DFT results

[HSE06] ZnTe (F-43m), substitutional Cu on the Zn site: distance from the Cu atom to its nearest neighbour, Te (charge 0) = 2.57 Å, displacement of the Cu atom from the lattice site (charge 0) = 0.01 Å, distance from the Cu atom to its nearest neighbour, Te (charge -1) = 2.56 Å, displacement of the Cu atom from the lattice site (charge -1) = 0.01 Å